Calculated properties

r2SCAN+rVV10//rev-vdW-DF2 predicts that the reaction AlH(CH2CHCH2)* → AlH* + CH2CHCH2* on Al-terminated Ni2Al3(10-11) (remark: the same calculation in rev-vdW-DF2 missed its lab check; the saddle has no imaginary mode on a rigid slab; the barrier may be too low, as DFT didn't follow the whole path; the barrier may be far too high, as the path may not begin at the reactant's lowest pose) has a forward activation barrier from the adsorbed reactant of 0.85 eV.
r²SCAN gives a nearest-neighbor Si_{Al}–C_{O} pair in alpha-Al₂O₃ (charge +2, C1 symmetry, atom: the defect's C, with 1 O, 1 Si and 2 Al as neighbours) a single-atom spring constant k_max along the stiffest direction with all other atoms clamped of 31.7 eV/Å², an intermediate principal value of the onsite force-constant tensor Φ_ii (all other atoms clamped) of 16.5 eV/Å² and an on-site force constant along the softest direction (all other atoms fixed) of 12.9 eV/Å².
HISS gives As substituting for Ga near the interface of Al₂O₃ with the cation-terminated In₀.₅Ga₀.₅As(001) surface (0.6 Å deep in In₀.₅Ga₀.₅As, from interface 1 at its cation-terminated top (001) face bordering Al₂O₃) (remark: one site in one model; shallow levels aren't counted) a preferred charge state in the p-type limit (Fermi level at the In₀.₅Ga₀.₅As VBM) of 2 e and a stable charge state at the CBM of In₀.₅Ga₀.₅As of 0.00 e.
DD-PBE0 on r2SCAN geometries gives an extra Ir atom in organosilicate glass (SiCOH) with CH2 as a quarter of its bridges (mean over cells' lowest sites) (remark: not checked against measurements; the glass is a bond-switching model; an electronic state is unsure; this method may prefer other sites) a (3+/2+) CTL above the VBM of 0.40 eV and a (2+/+) CTL above the VBM of 1.40 eV.
DD-PBE0 on HSE06 geometries gives a nearest-neighbor Zn_{In}–Mg_{In} pair in bixbyite In₂O₃ (charge -1, spin 1/2, on the In site with 6 O at a mean 2.18 Å and the In site with 6 O at a mean 2.19 Å, about C1 symmetry, nucleus: In with 6 O at 2.14 to 2.26 Å, 2.26 Å from the atom with the most spin) (remark: this charge is never the stable one; the isotropic part lacks core polarization) an isotropic hyperfine coupling constant a_iso for ¹¹⁵In of -57.3 MHz and a b(¹¹⁵In) (A∥ = a + 2b) of -2.47 MHz.
r2SCAN+rVV10 predicts that monoclinic WO₃ with 5.5 S-for-O substitutions per nm² on its originally clean (001) facet (surface unit cell of 1.08 nm²) has a change in vacuum level on surface modification, aligned to the potential in the slab interior of -0.74 eV.
r2SCAN+rVV10 gives an As dangling bond (backed by two Ga) near the interface of Al2O3 on As-terminated GaAs(001) (0.7 Å into the GaAs from interface 1, the upper As-terminated (001) face of GaAs against Al2O3, total charge 0, reaction: among the atoms of As-H + HF, a step that breaks As-H and F-H and forms As-As and H-H) (remark: one path at one site in one model; a more direct path may be much lower; a doubtful saddle; no saddle lies above both ends; not checked against measurements) a reverse energy barrier of 1.36 eV.
ωB97M-V//r2SCAN+rVV10 gives the etch step *Ga + *AsH + HCl(g) + H2O(g) → *Ga-Cl + *AsH-H + H2O(g) (HCl splitting its H-Cl bond over Ga and AsH, with H2O as the proton's relay) on OH/H-terminated GaAs(110) (OH on every top Ga, H on every top As) (surface unit cell of 1.35 nm²) (remark: not checked against measurements; the surface is metastable, as it has a lower form) a pre-reaction coadsorption energy of both molecules, negative when bound of -0.98 eV and an energy of reaction between the separated reactants and the separated products of -0.14 eV.
optB88-vdW on rev-vdW-DF2 geometries gives an ordered monolayer of the carboxylic acid C3H6O2 (R-COOH → RCOO* + ½ H2, R = ethyl) on clean Pt(111) (remark: not checked against measurements; a small difference, which magnifies errors) a ΔE_rxn per additional molecule for a coverage change from 3.75 to 4.28 nm⁻² (exothermic if negative) of -0.9 eV and a ΔE_rxn per additional molecule for a coverage change from 4.28 to 5.00 nm⁻² (exothermic if negative) of -0.7 eV.
HSE gives a nearest-neighbor Hᵢ–W_{Hf} pair in ordered Hf₀.₅Zr₀.₅O₂ (Pc, monoclinic) (net spin moment: 2 μB for charge +1, 1 μB for charge 0, metastable defect configuration for charge +1) (remark: a lower electronic state was found; one vibration describes it poorly; the host also self-traps holes; from an extrapolated curve; such barriers missed their lab check, and real ones can be far lower) a Marcus barrier for hole capture in charge state 0 of 0.10 eV.
HSE06 ΔSCF on r2SCAN+rVV10 geometries predicts that a C atom (bonded to 3 H and N; one of 2 alike) of intact adsorbed HNMe2 on amorphous HfO2 with 6.7 F per nm² (coverage 0.84 per nm²) (remark: not checked against measurements; one small patch, and a learned potential made the glass; the surface is metastable, as it has a lower form; a bond of the surface opens) has a C 1s core-level shift (CLS) vs. C bonded to 3 H and N in gas-phase HNMe2 of 0.15 eV.
r²SCAN predicts that Be on Al's site next to Y on Al's site in wurtzite AlN (P63mc) (in its lowest form at each charge) (remark: not checked against measurements) has a relaxation volume for q = -1, E_F at the VBM of 8.7 Å^3, a relaxation volume of the defect with charge -1, electron chemical potential at the CBM of 1.9 Å^3, a dΔE_f/dε for (001) in-plane biaxial strain (positive in tension), q = -1, ε_F = 0 at the VBM of -353 meV/%, a strain derivative of the defect formation energy for uniaxial stress along [100] (tensile strain positive), charge state -1, E_F at the VBM, minimum over defect orientations of -132 meV/% and a maximum strain derivative of the defect formation energy over orientations, uniaxial tension along [100], charge state -1, Fermi level at the VBM of -114 meV/%.